Simulation summary

Q: What does r²SCAN-D4//ωB97X-D3(BJ) give for TaO(NH₂) → Ta(NH₂) + O (gas phase) (remark: not checked against measurements)?
A: The bond dissociation energy at 0 K is 8.15 eV.

Q: What does DFT-PBEsol give for the band of the Ge-O stretch of O bonded to Ge and Mo (mixed with the skeletal bend at Mo bonded to Cl and three O; one mode per cell) at the reacting site after the step O-H* + MoO2Cl2 → O-MoO2Cl* + HCl on Ge(100)-(2×1) with coadsorbed OH and H (one pair per dimer, all OH along one edge of the dimer row) (1.3 nm² cell) (remark: the product may have lower forms)?
A: The band position (harmonic approximation) is 449 cm⁻¹.

Q: What does transition-state theory on ωB97M-V//r²SCAN+rVV10 give for Si3H8 adsorbed on amorphous SiO₂ surface with an OH density of 4.1 nm⁻² (1.45 nm² cell, gas at 10 Pa) (remark: not checked against measurements; one patch of a glass that a learned potential made; the slab has a lower form)?
A: The log10 θ_mol,eq (fractional, non-reactive) at 250 °C is -6.8.

Q: What does HSE06 on r²SCAN geometries give for a Zn atom (neighbours O at 1.92, 1.99 and 2.06 Å; H at 1.66 Å; nearest metal Zn at 3.21 Å; 1.66 Å from the defect) at an O vacancy holding one H (charge -1; as H on metal; the missing O was bonded to 1 In, 1 Ga and 2 Zn; nearest metals Zn at 1.9 Å, Ga at 1.9 Å, In at 2.3 Å, Zn at 2.4 Å and Ga at 3.5 Å) in low-density a-InGaZnO₄ model with ρ = 5.53 g·cm⁻³ (remark: such values missed their lab check; a learned potential made the glass; it may ionize in a larger cell; metals trap two of the electrons, and in HSE06 such forms are almost never as stable as charge +1)?
A: The ⁶⁷Zn NMR quadrupolar coupling parameter C_Q is -14.4 MHz and the asymmetry ηQ of the quadrupole coupling tensor is 0.46.

Task: estimate the DFT-HSE06 result for a zinc-on-aluminum substitution (Zn_Al) in zinc blende AlSb (remark: not checked against measurements).
Answer: maximum stable charge state 0.00 e and lowest charge state that is stable -1 e

Task: estimate the DFT-PBEsol result for a 3-atom Ir cluster on Si(110), with one H on each top Si atom (lowest form found, including any reaction with the surface) (remark: the same calculation in r2SCAN+rVV10 missed its lab check; it reacts with the surface, and a lower structure may well be missing).
Answer: energy gain per atom on clustering of isolated adatoms (positive if clustering is favourable) 0.98 eV, energy per atom above the bulk-metal reference 0.74 eV and binding energy per atom relative to free atoms (positive = bound) 7.64 eV

Q: What does DFT-PBEsol give for the asymmetric 43.2° grain boundary (5 -8 4)/(-10 -2 1) (Σ35) in fluorite PtAl2 (remark: not checked against measurements; may depend on the cell's size)?
A: The GBE is 0.79 J m-2.

Task: estimate the HSE06 + transition-state theory with r²SCAN prefactors result for an O vacancy that has trapped two H in amorphous In–Ga–Zn oxide of composition In:Ga:Zn = 3:2:1 (mean over sites) (remark: a learned potential made the glass; not checked against measurements; in r2SCAN it would probably ionise first at some sites).
Answer: common logarithm of the jump frequency in s⁻¹ for the lowest-barrier H migration step among metal cations, charge state 0, at 100 °C 1.5, common logarithm of the jump frequency in s⁻¹ for the lowest-barrier H migration step among metal cations, charge state 0, at 250 °C 4.7 and common logarithm of the jump frequency in s⁻¹ for the lowest-barrier H migration step among metal cations, charge state 0, at 400 °C 6.4

Task: estimate the r²SCAN ΔSCF on r²SCAN+rVV10 geometries result for a surface W atom (bonded to H and 10 W; level with the adsorbate-free surface's top heavy atom; one of 4 alike) beside the adsorbed product of the step H2 → H* + H* (H2 dissociates at a bond to H) on bare W(110) (coverage 0.88 per nm²) (remark: its lab check passed, but had no case like this; the product may have lower forms).
Answer: W 4f7/2 core-electron binding energy (CEBE) from EF on a scale anchored to one measured line 31.23 eV, ΔBE(W 4f7/2) vs. the substrate peak -0.16 eV, W 4f7/2 initial-state shift vs. the substrate line 0.02 eV and W 4f7/2 final-state shift vs. the substrate line -0.18 eV

Q: What does rev-vdW-DF2 give for Al-substituted Rh(111) (one host atom replaced in the top layer)?
A: The signed vertical distance of Al above the clean slab's top atoms is 0.04 angstrom, the Al off-centering distance is 0.04 angstrom, the Al–Rh nearest-neighbour distance is 2.68 angstrom, the net Bader charge of Al is 1.62 e and the Δr_max (host atoms) is 0.02 angstrom.

Task: estimate the rev-vdW-DF2//r²SCAN+rVV10 result for the reaction O-H* + Ru(tmm)(CO)3 → O-Ru(CO)3(tmm·H)* (Ru(tmm)(CO)3 = tricarbonyl(trimethylenemethane)ruthenium) at a full inhibitor layer of trimethoxy(propyl)silane (bound by Si(nPr)(OMe)3 + H* → SiC5H13O2* + CH4O; 1.8 per nm²) on TiN(111) surface with a full O monolayer at bulk-continuation N sites, one in three O present as O-H (1.62 nm² cell) (remark: not checked against measurements).
Answer: final-state energy with products adsorbed, relative to reactants at infinite separation 1.04 eV

Task: estimate the PBEsol + SOC + Boltzmann transport result for fcc Ir(111) with one adsorbed Ir atom per cell (102 Å² surface cell) (remark: the same calculation in r2SCAN missed its lab check).
Answer: surface diffuseness 1 − p (0 = fully specular) 0.719, resistivity increase due to surface scattering times film thickness, per surface, for thick films 4.48 μΩ cm nm, σ_diff per defect 22.9 Å² and Δ(ρd) at 1 defect/nm², relative to the clean surface 1.43 μΩ cm nm